DFT results

DFT (r2SCAN) predicts that eta-carbide-type Ti4Cu2O (remark: the magnetic order is undecided) has a net moment of 0.3 μB/atom. r2SCAN+rVV10 predicts that Tl3Ga5O12 (Cm) has a net moment of 0.0 μB/atom. DFT (r2SCAN) gives the Ca-Tl-Sn compound Ca4Tl3Sn (P4/mmm, #123) a net moment of 0.0 μB/atom. DFT (r2SCAN) predicts that the Hf-Hg-Sn compound Hf9HgSn2 (P63/mmc, #194) has a net moment of 0.0 μB/atom. r2SCAN+rVV10 predicts that tantalum telluride (TaTe) (P-6m2, #187) has a net moment of 0.0 μB/atom. DFT (r2SCAN) predicts that tungsten ruthenium carbide (W6RuC7) (P-6m2, #187) has a net moment of 0.0 μB/atom. r2SCAN+rVV10 gives TeO3 (Pnnm, #58) a net moment of 0.0 μB/atom. DFT (PBEsol) predicts that Nb2IrBe2 (Immm) has a net moment of 0.0 μB/atom. DFT (r2SCAN) predicts that WC (I41md) has a net moment of 0.0 μB/atom. DFT (r2SCAN) predicts that the Pr-Cd-Ga compound PrCdGa (P-62m, #189) (remark: 4f moments left out) has a net moment of 0.0 μB/atom. DFT (r2SCAN) gives orthorhombic BeSiN2 (Pna21, #33) a net moment of 0.0 μB/atom. r2SCAN+rVV10 gives In4ClF3 (R3, #146) a net moment of 0.0 μB/atom. DFT (r2SCAN) predicts that hafnium titanium carbide (HfTi4C5) (I4/mmm, #139) has a net moment of 0.0 μB/atom. DFT (r2SCAN) gives lead hafnium oxide (PbHfO4) (Pnc2, #30) a net moment of 0.0 μB/atom. DFT (r2SCAN) predicts that MgTi3N (Pm-3m) has a net moment of 0.0 μB/atom. DFT (r2SCAN) gives Ti3P (P42/n) a net moment of 0.0 μB/atom. DFT (r2SCAN) predicts that IrPtBe4 (P6222) has a net moment of 0.0 μB/atom. DFT (r2SCAN) predicts that CuMg2AlS4 (Pmn21) has a net moment of 0.0 μB/atom. DFT (r2SCAN) predicts that trigonal V6C5 has a net moment of 0.0 μB/atom. DFT (r2SCAN) predicts that calcium bismuth scandium oxide (Ca2BiScO6) (P21/c, #14) has a net moment of 0.0 μB/atom. DFT (r2SCAN) gives Sc3MgO (P3m1) (remark: the magnetic order is undecided) a net moment of 0.0 μB/atom. DFT (r2SCAN) predicts that YCuIn (P-62m) has a net moment of 0.0 μB/atom. DFT (r2SCAN) predicts that tungsten nickel phosphide (W2Ni3P) (P63/mmc, #194) (remark: the magnetic order is undecided) has a net moment of 0.2 μB/atom. DFT (r2SCAN) predicts that the Ta-W-Zn compound Ta2WZn (Fm-3m, #225) has a net moment of 0.0 μB/atom. DFT (r2SCAN) predicts that Zn6P3N (P42/nmc, #137) has a net moment of 0.0 μB/atom. DFT (r2SCAN) predicts that potassium tantalum oxide (KTaO3) (R-3, #148) has a net moment of 0.0 μB/atom. DFT (r2SCAN) predicts that niobium molybdenum boride (Nb3MoB8) (P6/mmm, #191) has a net moment of 0.0 μB/atom. r2SCAN+rVV10 predicts that γ-N has a net moment of 0.0 μB/atom. DFT (r2SCAN) gives LiGe2N3 (Cmc21, #36) a net moment of 0.0 μB/atom. r2SCAN+rVV10 gives indium aluminum nitride (InAl3N4) (Pmn21, #31) a net moment of 0.0 μB/atom. DFT (r2SCAN) predicts that lutetium boride (LuB3) (Pmc21, #26) has a net moment of 0.0 μB/atom. DFT (r2SCAN) predicts that hafnium titanium iron antimonide (HfTi3Fe4Sb4) (I-42m, #121) has a net moment of 0.3 μB/atom.